Simulation summary

DFT-PBEsol predicts that a (001)-oriented surface of Ag-Al compound Ag8Al in I4/mmm (4.1 Å thick film) has an electron work function of 4.48 eV.

DFT-PBEsol gives a (110)-oriented surface of Ta-Nb-Mo-Mn compound TaNbMoMn in F-43m (4.4 Å thick film) (remark: doubtful) an average DOS within approximately ±0.2 eV of the Fermi level of 1.269 states/eV per atom.

DFT-HSE06 gives a (100)-oriented surface of Eu-Cu-Ga compound EuCuGa3 in I4mm (6.3 Å thick film) (remark: not the ground state; doubtful) an average DOS within approximately ±0.2 eV of the Fermi level of 0.454 states/eV per atom.

DFT-r2SCAN predicts that the Au2GeSb (100) surface in Pmmn (12.5 Å thick film) has an electron work function of 4.58 eV.